DFT results

According to the study of adsorption in HSE06 (starting from r²SCAN's structures), a (111) slab of Mg<sub>3</sub>Ga (Pm-3m) has an E<sub>ads</sub>(Cl) from HSE06 of -1.937 eV.
At the the study of adsorption in HSE06 (starting from r²SCAN's structures) level, a (02-21) slab of Lu<sub>2</sub>AgAl<sub>3</sub> (R-3m) (slab: large) shows an E<sub>ads</sub>(Cl) from HSE06 of -2.50 eV, a HSE06 adsorption energy of OH of -2.10 eV and a difference in adsorption energy (Cl minus OH) at the HSE06 level of -0.403 eV.
At the the study of adsorption in HSE06 (starting from r²SCAN's structures) level, a (001) slab of YCu<sub>5</sub>Al<sub>7</sub> (Imm2) shows an E<sub>ads</sub>(Cl) from HSE06 of -1.713 eV.